First-principles data

At the PBEsol on r2SCAN+rVV10 geometries level, a wurtzite ZnO (10-10) slab model (space group P63mc, 6 cation layers, no substrate) (2 × 1 lateral supercell, no passivation, In_Zn ×1 and N_O ×1 per 34 Å² cell, dopants in the mid-slab layers) (remark: not checked against measurements) shows a solution energy (taking up bixbyite In2O3 and NH3 and giving off wurtzite ZnO and H2O) of 1.807 eV per In and an absolute value of the change in the vacuum potential jump on dopant incorporation of 0.01 eV.
According to r2SCAN on r2SCAN+rVV10 geometries, a free-standing (100) slab of polar orthorhombic (Pca21) Hf0.5Zr0.5O2 with 6 cation layers (polar axis c, Hf and Zr in alternating planes, 1×2 cell, bare, doped with 2 In for Hf and 1 O vacancy per 51 Å² cell, dopants in the second cation layer at the face with the lower vacuum level before doping) (remark: not checked against measurements) has a solution energy per In from bixbyite-type (C-type) In2O3, precipitating monoclinic HfO2 of 0.723 eV per In and a vacuum-level step of the doped film minus that of the undoped film (each as the originally higher-level face minus the other) of -0.19 eV.